Calculated properties

r2SCAN meta-GGA gives Zn6PtPdBa2 (Fm-3m) a d_NN(Pd–Zn) of 2.44 Å, a d_NN(Pt–Zn) of 2.45 Å and a d_NN(Ba–Zn) of 3.46 Å.
r2SCAN+U+rVV10 gives PdNiF2 (R-3m) a d_NN(Ni–F) of 1.98 Å and a d_NN(Pd–F) of 2.84 Å.
r2SCAN+rVV10 gives AgPd3Ba2Sb4 (P-4m2) a d_NN(Pd–Sb) of 2.70 Å, a d_NN(Ag–Sb) of 2.78 Å and a d_NN(Ba–Pd) of 3.58 Å.
r2SCAN meta-GGA predicts that PdPt3Zn4 (I4/mmm) has a d_NN(Pd–Zn) of 2.65 Å and a d_NN(Pt–Zn) of 2.65 Å.